Calculated properties

C54 TiSi2 | RPBE | near-Fermi-level density of states (DOS, window half-width ≈ 0.2 eV) 0.373 states/eV per atom
TaMoN2 (space group #164) | DFT-PBEsol | near-Fermi-level density of states (DOS, window half-width ≈ 0.2 eV) 0.382 states/eV per atom | Fermi-surface average of vF 6.304 10⁵ m/s